Computed values

TlScSiS4 [P21] by DFT (r2SCAN) → net magnetic moment 0.00 μB/atom